## SrCaLa4C2Sn2 (I4/mmm)
vdW-DF-C09 results
remark: doubtful: it includes the strain energy of another functional's geometry
enthalpy of mixing ΔH_mix from the P4/mmm end members CaLa2CSn and SrLa2CSn: 2.527 meV/atom